We ran HSE on a (100) slab of Ag2SrSbAs (space group P4/nmm) (slab thickness = 11.5 Å) (remark: doubtful: it includes the strain energy of another functional's geometry) and found that its surface energy is 0.62 J/m².